DFT results

Q: What does HSE06 on r2SCAN+rVV10 geometries give for α-In₂Se₃-type In₂Se₂Te QL, atomic order Se-In-Te-In-Se (bottom first) (relaxed starting from the polar arrangement, bottom metal 4-fold, top metal 6-fold coordinated) (remark: not checked against measurements; another form is lower than the polar one)?
A: The out-of-plane 2D polarization (positive upward) is -10.47 pC/m and the electrostatic potential step (vacuum above minus below) is -1.182 V.

Task: estimate the HSE06 on r2SCAN+rVV10 geometries result for an α-In2Se3-type monolayer of AlGaTe3 (Te-Al-Te-Ga-Te from the bottom) (relaxed from a polar start, fourfold metal below and sixfold above) (remark: not checked against measurements; the polar form is unstable; another form is lower than the polar one).
Answer: out-of-plane 2D polarization (positive upward) -8.75 pC/m and electrostatic potential step (vacuum above minus below) -0.988 V